We ran GGA-PBEsol on a (010) slab of monoclinic Ga₂GeO₇Si (No. 8) (12.4 Å slab) and found that its mean distance to the nearest neighbour is 1.730 Å, its distance between the film's outermost nuclei is 11.48 Å and its shortest distance between two atoms is 1.604 Å.
We ran GGA-PBEsol on a (112̄0) slab of rhombohedral As₃Ga₂In₂Sb (No. 160) (8.5 Å slab) and found that its mean distance to the nearest neighbour is 2.534 Å, its distance between the film's outermost nuclei is 7.165 Å and its shortest distance between two atoms is 2.428 Å.
We ran GGA-PBE on a (100) slab of tetragonal ordered Cd₀.₂Hg₀.₈Se (No. 119) (4.4 Å slab) and found that its mean distance to the nearest neighbour is 2.614 Å, its distance between the film's outermost nuclei is 2.716 Å and its shortest distance between two atoms is 2.606 Å.
When a (110) slab of β-Co (6.1 Å slab) is calculated with GGA-PBEsol, the mean distance to the nearest neighbour is 2.357 Å, the distance between the film's outermost nuclei is 4.683 Å and the shortest distance between two atoms is 2.342 Å.
We ran LDA on a (100) slab of orthorhombic AsNbPTa (No. 44) (5.0 Å slab) and found that its mean distance to the nearest neighbour is 2.461 Å, its distance between the film's outermost nuclei is 3.601 Å and its shortest distance between two atoms is 2.338 Å.
We ran GGA-PBEsol on a (100) slab of orthorhombic CuNi₂Sn (No. 40) (8.5 Å slab) and found that its mean distance to the nearest neighbour is 2.521 Å, its distance between the film's outermost nuclei is 6.771 Å and its shortest distance between two atoms is 2.472 Å.
When a (111) slab of L12 FeNi₃ (4.0 Å slab) is calculated with GGA-PBEsol, the mean distance to the nearest neighbour is 2.385 Å, the distance between the film's outermost nuclei is 1.951 Å and the shortest distance between two atoms is 2.385 Å.
When a (112̄0) slab of rhombohedral FePt (No. 166) (6.7 Å slab) is calculated with GGA-PBEsol, the mean distance to the nearest neighbour is 2.560 Å, the distance between the film's outermost nuclei is 5.260 Å and the shortest distance between two atoms is 2.489 Å.
When a 2D slab of orthorhombic MoSSe (No. 62) (3 ML) is calculated with r²SCAN+D3(BJ), the mean distance to the nearest neighbour is 2.440 Å, the height between the outermost atoms is 16.26 Å and the mean spacing of the layers is 6.421 Å.
When a (010) slab of monoclinic Mo₃N₄Ta (No. 12) (7.2 Å slab) is calculated with GGA-PBEsol, the mean distance to the nearest neighbour is 2.090 Å, the distance between the film's outermost nuclei is 5.551 Å and the shortest distance between two atoms is 2.026 Å.
When a (112̄0) slab of rhombohedral CdHfO₃ (No. 161) (11.0 Å slab) is calculated with GGA-PBEsol, the mean distance to the nearest neighbour is 2.048 Å, the distance between the film's outermost nuclei is 10.07 Å and the shortest distance between two atoms is 1.932 Å.
When a (112̄0) slab of rhombohedral CIn₂S (No. 160) (5.8 Å slab) is calculated with GGA-PBE, the mean distance to the nearest neighbour is 2.260 Å, the distance between the film's outermost nuclei is 4.181 Å and the shortest distance between two atoms is 2.131 Å.
We ran GGA-PBE on a (100) slab of monoclinic ordered Si₁.₅Ge₀.₅C (No. 5) (10.2 Å slab) and found that its mean distance to the nearest neighbour is 1.974 Å, its distance between the film's outermost nuclei is 9.779 Å and its shortest distance between two atoms is 1.828 Å.
When a (101̄0) slab of hexagonal AlNW₂ (No. 194) (9.8 Å slab) is calculated with GGA-PBE, the mean distance to the nearest neighbour is 2.244 Å, the distance between the film's outermost nuclei is 9.843 Å and the shortest distance between two atoms is 2.069 Å.
We ran GGA-PBE on a (112̄0) slab of AlNTi₂ MAX phase (7.5 Å slab) and found that its mean distance to the nearest neighbour is 2.205 Å, its distance between the film's outermost nuclei is 5.909 Å and its shortest distance between two atoms is 1.943 Å.
We ran GGA-PBE on a (112̄0) slab of rhombohedral ordered Hf₀.₅Zr₀.₅C (No. 166) (6.6 Å slab) and found that its mean distance to the nearest neighbour is 2.172 Å, its distance between the film's outermost nuclei is 4.726 Å and its shortest distance between two atoms is 2.156 Å.